DFT results

harmonic transition-state theory on rev-vdW-DF2 gives the reaction MoH((CH3)3CN)2Cl* + H* → Mo((CH3)3CN)2Cl* + H2* on Mo(110) (remark: this method missed its lab check on barriers; probably too high; only an estimate, as no saddle converged; further bonds break past the saddle) a log10 of the backward rate constant in s⁻¹ (300 °C, per site at unit coverages) of 12.8. harmonic transition-state theory on optB88-vdW//rev-vdW-DF2 predicts that SiH3OC(CH3)(CHC(CH3)(O))* → SiH2OC(CH3)(CHC(CH3)(O))* + H* on Si-terminated CoSi2(111) (remark: the same calculation in rev-vdW-DF2 missed its lab check on barriers; the saddle is mainly another motion than the bond's breaking) has a log10 of the backward rate constant in s⁻¹ (300 °C, per site at unit coverages) of 3.2 and a log10 of the reaction probability per collision from the gas (300 °C) of 0.0. harmonic transition-state theory on RPBE//rev-vdW-DF2 gives the reaction CH3OH* → CH3* + OH* on Ir(111) precovered with 1.9 (EtCp) per nm² (1.61 nm² cell) a log10 of the backward rate constant in s⁻¹ (300 °C, per site at unit coverages) of -9.6 and a log10 of the reaction probability per collision from the gas (300 °C, if the layer doesn't block it) of -25.1. harmonic transition-state theory on r2SCAN+rVV10//rev-vdW-DF2 predicts that Ti(NH)I4* dissociation into TiI4* and NH* on the N/Ti-terminated TiN(100) surface (remark: the same calculation in rev-vdW-DF2 missed its lab check on barriers; an adsorbed state has a lower form, perhaps behind a barrier; the saddle has no imaginary mode on a rigid slab; a lower minimum than the products' lies just after the saddle) has a log10 of the backward rate constant in s⁻¹ (300 °C, per site at unit coverages) of 9.8.